{"formula": "ordered Cu₃Sn₀.₅Si₀.₅", "sg": "Pmm2", "case": "+1.2% axial strain in the [010] direction", "xc": "PBEsol", "distance from copper to the furthest atom in its first coordination sphere [angstrom]": 3.039, "average transverse strain [%]": -0.422}
{"formula": "InCu7O4", "sg": "P2/m", "case": "-1.5% biaxial strain in the (100) plane", "xc": "PBE", "distance from copper to the furthest atom in its first coordination sphere [angstrom]": 1.886, "strain perpendicular to the (100) plane [%]": 2.572}